Simulation summary

1. ordered HfTeSe$_{0.5}$S$_{3.5}$ (P1, triclinic): rVV10 average volume per atom 24.6 Å^3/atom